The (101) surface of Hg3Cd8MoTe12 (P1, #1) was studied in r²SCAN+rVV10, where its surface energy equals 0.4 J/m2.

The (10-12) surface of NiAs-type CoSb was studied in r²SCAN+rVV10, where its surface energy equals 1.5 J/m2.

Within r²SCAN+rVV10, the (211) surface of ZrRuH3 (Pm-3m) (remark: perhaps lowered by a distortion) is found to have a surface energy of 0.3 J/m2.

Within DFT (r2SCAN), the (213) surface of Ta5GeSi2 (I4/mcm, #140) is found to have a surface energy of 2.4 J/m2.

The (101) surface of Pd4AlGe3 (Cm, #8) was studied in DFT (r2SCAN), where its surface energy equals 1.0 J/m2.

The (001) surface of Bi3InTa4O16 (P1, #1) was studied in DFT (r2SCAN), where its surface energy equals 0.7 J/m2.

Within DFT (r2SCAN), the (01-11) surface of TiCrAs2 (P-3m1) is found to have a surface energy of 1.2 J/m2.

Within DFT (r2SCAN), the (11-20) surface of Ba3MgTa2O9 (P-3m1, #164) is found to have a surface energy of 1.3 J/m2.